Calculated properties

The ligand transfer O* + BF3 → O-BF2* + F*, which hands F to a top Hf atom (originally bonded to 5 O) on clean amorphous HfO2 surface (A = 1.19 nm² per surface cell) was studied in ωB97M-V//r2SCAN+rVV10 (remark: not checked against measurements; one patch of a glass that a learned potential made), where its product energy with respect to the separated reactants equals -2.78 eV and its ΔE_rxn (separated reactants → product, most favourable site found) equals -3.58 eV.

A pair made of boron at a substitutional site and sulfur at a substitutional site in Ge (germanium) (at the measured lattice, charge +1, C3v symmetry, atom: the defect's B, with 3 Ge as neighbours) was studied in r²SCAN, where its ωE (stiffest axis, all other atoms clamped) equals 590 1/cm, its Einstein wavenumber along the intermediate principal axis (all other atoms fixed) equals 589 1/cm and its Einstein wavenumber along the softest principal axis (all other atoms fixed) equals 308 1/cm.

wurtzite-structure AlN containing 16.7 at.% calcium and 16.7 at.% silicon relative to total cations ((0001) layer under equibiaxial strain of -2%, one Al32Ca8Si8N48 special quasi-random cell, domain-wall-free polarity inversion through the h-BN-like layered structure) was studied in r2SCAN+rVV10 (remark: not checked against measurements), where its polarization switching barrier equals 585.6 meV per formula unit, its energy difference between the reversed and initial states at fixed dopant positions equals -10.5 meV per formula unit and its half the switched polarization along c equals 136.7 μC cm⁻².

Within r2SCAN on HSE06 geometries, an osmium-for-titanium substitution in tetragonal strontium titanate (charge 0, spin 1, about C1 symmetry, nucleus: O with 1 Ti at 1.93 Å, 1 Os at 2.00 Å and 4 Sr at 2.72 to 2.81 Å, 2.0 Å from the atom with the most spin) (remark: some of the distortion may be the host's own) is found to have a ¹⁷O quadrupolar coupling constant CQ of -3.86 MHz and a Voronoi atomic spin population ρ of 0.056 electrons.

Within optB88-vdW//rev-vdW-DF2, the reaction SiH3CH3* → CH3* + SiH3* on Si-terminated PtSi(011) (axes b < a < c) precovered with 15.8 Si per nm² (lateral cell area: 1.58 nm²) (remark: not checked against measurements; the surface itself rearranges; the layer rearranges into a lower form than its reference; the search may have missed a lower arrangement of the layer) is found to have a ΔrE for separately adsorbed species of -1.51 eV.

An O atom (of a hydroxyl; neighbours Zn at 1.97 Å (which has 4 O), Zn at 2.07 Å (4 O), Zn at 2.08 Å (4 O); H at 0.973 Å; 0.97 Å from the defect) at interstitial H (charge +1; as a hydroxyl; nearest metals Zn at 2.5 Å, Zn at 2.5 Å, Zn at 2.5 Å, Zn at 2.8 Å and Zn at 2.8 Å) in amorphous Ga-Zn mixed oxide with a molar Ga-to-Zn ratio of 1:2 was studied in r²SCAN (remark: such values missed their lab check; a learned potential made the glass), where its oxygen-17 quadrupolar coupling C_Q equals -5.70 MHz and its quadrupolar asymmetry parameter ηQ equals 0.30.

the reaction Si3H8* → SiH3SiH2SiH2* + H* on Si-terminated NiSi2(111) precovered with 5.2 CH2CHCH2 per nm² (1.15 nm² cell) was studied in harmonic transition-state theory on RPBE//rev-vdW-DF2 (remark: the surface itself rearranges; the layer has a lower arrangement that the search missed; the search may have missed a lower arrangement of the layer; the barrier may be too low, as DFT didn't follow the whole path), where its log₁₀(k_−1/s⁻¹), reverse step, per site with θ = 1 for each reacting adsorbate, T = 300 °C equals -8.1.

Interstitial argon in ZnTe (zinc telluride) was studied in r2SCAN+rVV10, where its Q_Bader(Ar), q = 0 equals -0.14 e.

an H interstitial near the Al2SiO5/GaN(0001) interface (N-face (000-1) GaN/amorphous Al2SiO5 interface 2, 2.8 Å on the a-Al2SiO5 side, bonded to 1 O in charge state +1, to 1 Al in charge state -1) was studied in HSE06 (remark: one site in one model; one charge is only metastable; its depth differs with its charge; this method missed its lab check; includes rebonding), where its mass-weighted atomic displacement on charge capture or emission, ΔQ (+1/-1) equals 15.7 amu^½ Å.

Within DD-PBE0 on HSE06 geometries, a gold-for-gallium substitution in GaAs (gallium arsenide) (charge 0, spin 1, about C3v symmetry, nucleus: Ga with 4 As at 2.45 to 2.47 Å, 3.99 Å from the atom with the most spin, mean of 6 alike) (remark: the ground state is unsure; sensitive to the k-mesh; the isotropic part lacks core polarization) is found to have a ⁶⁹Ga isotropic hyperfine coupling of -3.09 MHz and an axial hyperfine coupling constant b of ⁶⁹Ga (with A∥ = a + 2b) of 2.68 MHz.

Within PBEsol, the band of the rock of CH2 bonded to C and N (mixed with the rock of CH3 bonded to C; 2 modes per cell) at the reacting site after the step O-H* + O-Hf(NEtMe)3* → (O)2Hf(NEtMe)2* + HNEtMe (earlier: Hf(NEtMe)4 binds at O-H and loses NEtMe as HNEtMe) on amorphous SiO2 surface carrying 4.1 × 10¹⁴ OH/cm² (A_cell = 1.5 nm²) (remark: not checked against measurements; one small patch, and a learned potential made the glass; the product may have lower forms; rough, from few k-points) is found to have an absolute IR intensity A per cell (E ∥ surface, both directions summed) of 11 km/mol.

H_O in a-InSnO (In:Sn = 9:1) was studied in r²SCAN (remark: a learned potential made the glass; not checked against measurements), where its SD over sites of the vacancy-filling reaction energy per H atom, H2 gas as source, charge 0 before and +1 after filling, EF = E_CBM equals 0.32 eV and its SD over sites of the vacancy-filling reaction energy per H atom, H2 gas as source, charge +2 before and +1 after filling, EF = E_CBM equals 0.41 eV.

The recoil ejection of Ga from the surface of GaN(0001) with 75% of a monolayer of F, counted per top Ga atom (outward normal kick, Ga site with 3 Ga-N and 2 Ga-F bonds to the surface, 1.78 Å down from the uppermost atom, 1.05 nm² surface cell at 0 K) was studied in r2SCAN molecular dynamics (remark: not checked against measurements; it passes close to another atom; from the kinematics of one elastic head-on hit from behind, so not a sputtering threshold), where its He ion energy required to give the threshold recoil in a head-on elastic collision equals 69.8 eV, its Ne ion energy required to give the threshold recoil in a head-on elastic collision equals 20.6 eV, its Ar ion energy required to give the threshold recoil in a head-on elastic collision equals 15.5 eV, its Kr ion energy required to give the threshold recoil in a head-on elastic collision equals 14.5 eV, its Xe ion energy required to give the threshold recoil in a head-on elastic collision equals 15.8 eV and its threshold incident electron energy Eth for knock-on ejection equals 341 keV.

Interstitial argon in TiSi2 (titanium disilicide) (space group Fddd, #70) (Ar occupying the site of a dislodged Si atom, at 1 bar Ar partial pressure, if no compound precipitates) was studied in r2SCAN+rVV10 on rescaled r2SCAN geometries (remark: not checked against measurements; the small cell strains the interstitial, raising its energy), where its log10 of the argon solubility (atoms per host atom) at 100 °C equals -120.1, its log10 of the argon solubility (atoms per host atom) at 400 °C equals -69.6 and its log10 of the argon solubility (atoms per host atom) at 800 °C equals -46.1.

interstitial H in amorphous In-Ti oxide (In:Ti = 5:1) (mean over samples, Fermi level at the conduction band minimum, against ½H2) was studied in r²SCAN (remark: a learned potential made the glass; the activation energy is too high, to judge by measurements on In-Ga-Zn oxides), where its E_form,min + E_mig (long-range), charge +1 equals 0.14 eV.

The reaction O-AlMe(OiPr)* + H2O2 → O-Al(OMe)(OiPr)* + H2O (oxidant's insertion; following O-H* + AlMe2(OiPr) → O-AlMe(OiPr)* + CH4; the grafted Al is bonded to one O and one OH of the surface) on hydroxylated (0001) surface of α-Al2O3 with a bridging OH density of 15.3 nm⁻² (lateral cell area of 1.37 nm²) was studied in rev-vdW-DF2//r2SCAN+rVV10 (remark: not checked against measurements), where its energy of adsorption before reaction, with negative values for bound states equals -0.97 eV, its reaction energy from separated reactants to separated products equals -3.80 eV, its energy change from separated reactants to products still adsorbed on the surface equals -4.49 eV and its E_des (product) equals 0.68 eV.

A titanium-for-cadmium substitution in CdTe (cadmium telluride) was studied in r2SCAN+rVV10, where its minimum Ti–Te interatomic distance in charge state +1 equals 2.73 Å, its magnitude of the Ti displacement from its lattice site for defect charge +1 equals 0.07 Å, its minimum Ti–Te interatomic distance in charge state 0 equals 2.78 Å and its magnitude of the Ti displacement from its lattice site for defect charge 0 equals 0.05 Å.

Interstitial potassium in ZnSe (zinc selenide) was studied in DD-RSH-CAM (remark: a lower state may be missing; this method missed its lab check), where its maximum stable charge state equals 1 e and its minimum stable charge state equals 0.00 e.

solid Au2(C10H17N2)2 (C10H17N2 has SMILES CC1(C)CC2CC(C)(C)[N-]C2=N1) (Pbca molecular crystal, 4 f.u. per primitive cell) was studied in rev-vdW-DF2, where its lowest optical phonon frequency at q = 0 equals 19 1/cm.

Within r2SCAN ΔSCF on r2SCAN+rVV10 geometries, an S atom (in F3S, which has no bond to the surface; bonded to 3 F) of reacted SF6 (split into F3S (with no bond to the surface), F (on In), F (on As) and F (on Ga)) on bare In0.5Ga0.5As(110) (coverage 0.69 per nm²) (remark: not checked against measurements; the alloy is an ordered stand-in; other products may be lower; less sure, as electrons probably drifted into a level that the hole pulls down; a charge-transfer final state, so the main line may lie higher) is found to have a XPS chemical shift of S 2p3/2 vs. S bonded to 6 F in SF6(g) of -5.63 eV and a final-state contribution to the S 2p3/2 core-level shift relative to S bonded to 6 F in gas-phase SF6 of -2.96 eV.

Within r2SCAN with HSE06 band edges, a rhenium-for-yttrium substitution in YAG (YAG) (at the chemical-potential limit giving the lowest formation energy, Δμ(Re) = 0 eV, Δμ(Y) = -6.38 eV (elemental references)) (remark: not checked against measurements) is found to have a defect formation energy of the +2 charge state for EF at the valence band edge of -3.11 eV, a defect formation energy of the +1 charge state for EF at the valence band edge of -0.45 eV, a defect formation energy of the 0 charge state for EF at the valence band edge of 3.51 eV, a defect formation energy of the -1 charge state for EF at the valence band edge of 8.48 eV, a defect formation energy of the -2 charge state for EF at the valence band edge of 14.20 eV and a defect formation energy with EF halfway between the VBM and CBM of 2.67 eV.

Within HSE06 ΔSCF on r2SCAN+rVV10 geometries, a surface Al atom (bonded to 3 N, and to O of the adsorbate; 1.8 Å below the adsorbate-free surface's top heavy atom; Al-N 1.86 to 1.88 Å, Al-adsorbate O 1.93 Å) beside intact adsorbed acetylacetone (enol) on AlN(0001) with a 3:4 ratio of adsorbed F to top-layer Al (at a coverage of 1.00/nm²) (remark: its lab check passed, but had no case like this; the slab has an unscreened polarization field; the slab's own field lowers the top's lines by roughly 0.55 eV against the substrate's; a bond of the surface opens) is found to have a XPS chemical shift of Al 2p3/2 from the substrate component of 0.48 eV.

A bismuth-for-aluminum substitution in normal spinel magnesium aluminate was studied in r2SCAN with HSE06 band edges (remark: spin-orbit coupling matters here, and is left out; a charge may not be stable; the host's gap may be too narrow), where its (0/1-) charge transition level above the VBM equals 6.32 eV, its (0/1-) charge transition level below the CBM equals 0.86 eV, its (1-/2-) charge transition level above the VBM equals 6.32 eV and its (1-/2-) charge transition level below the CBM equals 0.86 eV.

substitutional Ti on Al sites at the Σ3 (111)[1-10] STGB in CsCl-structured RuAl (solute coverage 3.24 atoms/nm²) was studied in LAK + Landauer transport (remark: the same calculation in r2SCAN missed its lab check on pure metals' clean boundaries; the solute hardly binds there; the solute's site lies off the boundary plane; may not be converged), where its added area-specific resistance vs. the undoped boundary equals -0.020 fΩ m², its AR equals 1.51 fΩ m², its mean electron reflectivity equals 67.7 % and its Landauer G/A equals 0.4493 ×10¹⁵ S/m².

Within HSE06//r2SCAN+rVV10, the reaction 1/2 H2(g) → H(surface) on clean InP(110) surface after uptake of 10.9 H atoms/nm² (A = 1.47 nm² per surface cell) (remark: r2SCAN+rVV10 missed its lab check on metals; a rebuilt layer, which a real surface needn't reach) is found to have an average reaction energy from zero to this coverage of -0.10 eV and a ΔEr averaged over the coverage interval starting at 8.2 nm⁻² and ending at this coverage of 0.31 eV.

Within r2SCAN on r2SCAN+rVV10 geometries, an N atom (bonded to 2 C and Hf) of intact adsorbed HfCp(NMe2)3 on bare Rh(111) (coverage 1.01 per nm²) (remark: partly dissociated, with a bond stretched by over 18%) is found to have a N Bader charge (ground state) of -1.28 e.

The reaction N-SiF3* + NH3 → N-SiF2(NH2)* + HF (co-reactant's ligand exchange; following N-H* + SiF4 → N-SiF3* + HF; the grafted Si is bonded to one NH of the surface) on (0001) face of β-Si3N4 bearing 6.0 NH2 and 6.0 NH per 100 Å² (lateral cell size 1.50 nm²) was studied in transition-state theory on rev-vdW-DF2//r2SCAN+rVV10 (remark: r2SCAN+rVV10 missed its lab check on barriers; the products lie above the transition state), where its log10 of the rate constant (s⁻¹) for reaction from the adsorbed state at 300 °C equals 7.3 and its log10 of the rate constant (s⁻¹) for reaction from the adsorbed state at 400 °C equals 8.1.

Cl on O's site in amorphous Ga-Zn oxide (Ga:Zn = 1:1) (mean over sites, Fermi level at the conduction band minimum, against ½Cl2 and ½O2) was studied in HSE06 (remark: a learned potential made the glass; not checked against measurements), where its charged-state formation energy (q = +1) equals 2.37 eV.

A surface Ru atom (bonded to 9 Ru, and to C and Zr of the adsorbate; 0.2 Å above the adsorbate-free surface's top heavy atom) beside intact adsorbed ZrCp(NMe2)3 on bare Ru(0001) (coverage 0.99 per nm²) was studied in r2SCAN on r2SCAN+rVV10 geometries (remark: partly dissociated, with a bond stretched by over 18%), where its Ru Bader charge (ground state) equals -0.10 e and its net Bader charge of the core-ionized ruthenium atom, core-hole charge included equals -0.35 e.

Within ωB97M-V//r2SCAN+rVV10, HNEt2 adsorbed on Si(111), with one H on each top Si atom (undissociated, 0.87 molecules/nm²) (remark: not checked against measurements) is found to have an energy of adsorption, negative when adsorption is favorable of -0.39 eV.

The removal of one surface atom as GeH2(g) on Si0.5Ge0.5(100)-(2×1), with one H on each dimer atom, after adsorbing 19.6 O per nm² (1.23 nm² cell) was studied in rev-vdW-DF2//r2SCAN+rVV10 (remark: not checked against measurements; a rebuilt layer, which a real surface needn't reach; an upper bound; one random arrangement of the alloy), where its ΔE_removal at the most favorable site found, with any ligands drawn from the surface equals 2.81 eV.

A zirconium-for-tungsten substitution in W2N (ditungsten nitride) (space group I41/amd, #141) was studied in PBEsol on r2SCAN geometries (remark: not checked against measurements; the host's order may not be its lowest), where its solution energy of Zr relative to bulk Zr and bulk W equals -2.21 eV.